Calculated properties

A surface Al atom (bonded to 3 N and 2 F; 1.7 Å below the adsorbate-free surface's top heavy atom) beside reacted SiCl4 (split into Cl3Si (on F) and Cl (on Al)) on AlN(0001) with 75% F coverage relative to the top-layer Al sites (coverage 1.00 per nm²) was studied in r²SCAN on r²SCAN+rVV10 geometries (remark: the slab has an unscreened polarization field; other products may be lower), where its Bader charge of Al (ground state) equals 2.45 e and its Bader charge of Al (with the core hole, counting its charge) equals 2.73 e.